First-principles data

1. BaMnP2Se8 (P-3), (10-10) surface, 15.8 Å film: PBEsol largest atomic spin magnetic moment 2.719 μB
2. Mg2MnCl6, sheet: vdW-DF-cx largest atomic spin magnetic moment 4.504 μB
3. Cu5PdAu6In4 (Fmmm): PET-OMAD-S (machine-learned potential) transverse sound velocity vt of the polycrystalline aggregate 1.284 km s⁻¹, θD^el 172.2 K
4. L10 FePt (P4/mmm), Zn substituting for Fe, 12.5% Zn: MS0 density of states N(E) averaged over approximately EF ± 0.4 eV 0.529 states/eV per atom, electron spin polarization in an energy window around EF -41.60 %, total spin moment ms of the cell 25.09 μB, largest atomic spin magnetic moment 3.310 μB
5. triclinic Hf3Ni7 (No. 2), titanium at the hafnium position (12-fold site), with 8.33% titanium: AM05 density of states N(E) averaged over approximately EF ± 0.4 eV 0.699 states/eV per atom
6. hexagonal FrScSe2 (No. 194): PBEsol CBM effective mass 0.51 m_0
7. ferroelectric alpha-potassium tetrabromozincate, neutral vacancy on the bromine sublattice (site 4 of 4), periodic cell with 28 atoms: DD-RSH-CAM calculated occupied-unoccupied gap 3.051 eV, total spin moment ms of the cell 1 μB, largest atomic spin magnetic moment 0.256 μB
8. Zr3SnTe8 (P63mc), neutral Sn interstitial, 24-atom cell, from the pure elements: HSE06 (remark: doubtful: it includes the strain energy of another functional's geometry) energy of formation -1.17 eV
9. BaSi2 (barium disilicide), (010) film, approximately 8 Å thick, with Ca on the outermost Ba sites: r2SCAN vacuum work function 3.67 eV
10. Cu3Sn (P63/mmc), Pb substituting for Cu, 1 in 18: HSE06 density of states N(E) averaged over approximately EF ± 0.4 eV 0.206 states/eV per atom
11. (110) tetragonal Mn2CoAl surface (No. 99), t_film = 8.0 Å: BEEF-vdW (remark: doubtful: it includes the strain energy of another functional's geometry) γ_surf 1.86 J m⁻²
12. (010) monoclinic Y6N5F surface (No. 12), t_film = 15.5 Å: HSE12s density of states N(E) averaged over approximately EF ± 0.2 eV 0.179 states/eV per atom
13. TaAlCoCu3 (R3m): EAM (force field) (remark: doubtful: the cell and its end members may not have kept one structure) ΔE_mix vs. F-43m TaAlCo4 and F-43m TaAlCu4 6.645 meV/atom
14. rhombohedral Bi4SeS2 (No. 166), neutral vacancy on the selenium sublattice, relative to the pure elements, supercell of 28 atoms: r²SCAN+D4 (remark: doubtful: it includes the strain energy of another functional's geometry) energy of formation 2.43 eV
15. (010) orthorhombic Ir6Zn5Ge surface (No. 65), t_film = 6.4 Å: HSE06 density of states N(E) averaged over approximately EF ± 0.2 eV 0.343 states/eV per atom
16. orthorhombic Cd3Hg2SeTe4 (No. 44): Stillinger-Weber (force field) average volume per atom 32.6 A^3/atom
17. (100) tetragonal BaSn2Ge2 surface (No. 139), t_film = 9.8 Å: HSE06 (remark: doubtful) density of states N(E) averaged over approximately EF ± 0.2 eV 0.383 states/eV per atom
18. trigonal Zr6SiSb2 (No. 157), neutral antisite silicon on the antimony sublattice, relative to the pure elements, supercell of 27 atoms: r2SCAN energy of formation 0.16 eV
19. MnCoPt6Pd2Ni2 (Pm): HSE06 calculated band gap Eg 0.00 eV
20. SrAuIn (Pnma), (100) surface, 3.8 Å film: HSE12s calculated band gap Eg 0.00 eV
21. orthorhombic BaTiO3 (barium titanate) (No. 20), nickel at the titanium position (site 1 of 2), 1-in-6 replacement: r2SCAN substitution energy 8.44 eV
22. Zr2Pd3Te10 (P-1), neutral Pd-on-Te antisite (site 1 of 5), 30-atom cell: rVV10 density of states N(E) averaged over approximately EF ± 0.4 eV 0.463 states/eV per atom
23. hexagonal Co11Cu3 (No. 187): r²SCAN+rVV10 density of states N(E) averaged over approximately EF ± 0.4 eV 0.747 states/eV per atom, electron spin polarization in an energy window around EF -64.06 %, largest atomic spin magnetic moment 1.898 μB
24. (11-20) rhombohedral RuCo3Cu surface (No. 160), t_film = 3.8 Å: PBEsol net spin moment 1.11 μ_B/atom